{"compound": "Si4GeC3", "space_group": "P-43m", "method": "SevenNet-l3i5 (machine-learned potential)", "VRH shear modulus G [GPa]": 74.13, "VRH Young's modulus [GPa]": 180.4, "alloy formation enthalpy from the F4̄3m parent compounds SiGe and SiC [meV atom⁻¹]": 353.8, "VRH Poisson's ratio": 0.217, "empirical-model Hv [GPa]": 11.19, "polycrystalline longitudinal elastic wave velocity v_l [km s⁻¹]": 7.586}
{"compound": "Al₂GaIn₂As₅", "space_group": "Cm, #8", "method": "MACE-MPA-0 (machine-learned potential)", "VRH shear modulus G [GPa]": 26.83, "VRH Young's modulus [GPa]": 70.49}
{"compound": "ScLaO₃", "space_group": "P2₁/m, #11", "method": "DFT (PBE)", "VRH shear modulus G [GPa]": 40.09, "VRH Young's modulus [GPa]": 103.9, "highest Γ-point phonon frequency of the simulation cell [cm-1]": 592.2, "VRH Poisson's ratio": 0.296, "polycrystalline longitudinal elastic wave velocity v_l [km s⁻¹]": 5.404, "S-wave velocity of the polycrystalline material [km s⁻¹]": 2.908}
{"compound": "Ge₄TeSe₃", "space_group": "R3m, #160", "method": "DFT (LDA)", "VRH shear modulus G [GPa]": 33.06, "VRH Young's modulus [GPa]": 81.16, "single-crystal elastic constant C11 [GPa]": 115.0, "single-crystal elastic constant C12 [GPa]": 27.77, "single-crystal elastic constant C13 [GPa]": 31.37, "single-crystal elastic constant C33 [GPa]": 57.65}